crystal; method; remark; E_TS − E_IS, with the adsorbed reactant as initial state [eV]
Al(CH2CHCH2)I* dissociation into AlI* and CH2CHCH2* on the Al/Ni-terminated NiAl(110) surface; r²SCAN+rVV10//rev-vdW-DF2; "the same calculation in rev-vdW-DF2 missed its lab check; the saddle has no imaginary mode on a rigid slab"; 0.28